DFT results

formula  system  method  remark  result
the reaction Mo((CH3)3CN)2* → Mo(CH3C(CH2)(CH3)N)((CH3)3CN)* + H* on Mo(111)  -  rev-vdW-DF2  this method puts whole depositions too far uphill  reaction energy relative to isolated adsorbed species, without coadsorbate interactions -0.08 eV
scission of surface-bound CH2C(O)O into surface-bound CH2 and CO2 on Ru(0001)  -  optB88-vdW//rev-vdW-DF2  not checked against measurements  reaction energy relative to isolated adsorbed species, without coadsorbate interactions 0.40 eV
CH2C(ads) → CHC(ads) + H(ads) on the Rh(211) surface  -  optB88-vdW//rev-vdW-DF2  not checked against measurements  reaction energy relative to isolated adsorbed species, without coadsorbate interactions -0.46 eV
amorphous SiO2  reaction Si-O + H2S → Si-SH + H-O of one molecule with one Si-O bond, at one 1.62 Å bond picked as typical, with the attacked Si bonded to 4 O, and the leaving O to 2 Si at an angle of 142° to the bond  r²SCAN on r²SCAN+rVV10 geometries  the same calculation in r2SCAN+rVV10 missed its lab check on reaction energies; a learned potential made the glass  energy of the product minus that of the free molecule plus the empty glass 1.83 eV
otherwise clean Si (001)-2×1 surface with −3.0% in-plane lattice strain  reaction GeH3* → GeH2* + H* (decomposition of an adsorbed fragment; the group's H moves to a surface Si atom that is two bonds from its site, and its Ge atom bonds to a surface Si atom that is bonded to its site) at the two atoms of one dimer (Si-GeH3 and Si-H), A = 2.22 nm² per surface cell  r²SCAN+rVV10  not checked against measurements; a bare dimer is flat rather than buckled in some state  ΔE to the best-site product found -1.09 eV
the reaction Si(CH3)(OCH(CH2N(CH3)2)(CH3))* → SiOCH(CH2N(CH3)2)(CH3)* + CH3* on Cu(111)  -  RPBE//rev-vdW-DF2  not checked against measurements  reaction energy relative to isolated adsorbed species, without coadsorbate interactions 1.07 eV
surface step HCl* + O* → OH* + Cl* over Al-terminated RuAl(100)  -  optB88-vdW//rev-vdW-DF2  not checked against measurements  reaction energy relative to isolated adsorbed species, without coadsorbate interactions -1.90 eV